Computed values

| Crystal | Theory | Remark | Thermodynamic threshold energy at 0 K [eV] |
|---|---|---|---|
| formation of the GaBr2⁺/F⁻ ion pair in electron collisions with free GaFBr2 molecules | CCSD(T)//ωB97X-D3(BJ) | not checked against measurements | 9.67 |
| the gas-phase dissociative ionization e⁻ + AlMe(tBu) → AlMe + tBu⁺ + 2 e⁻ | r²SCAN-D4//ωB97X-D3(BJ) | not checked against measurements | 8.15 |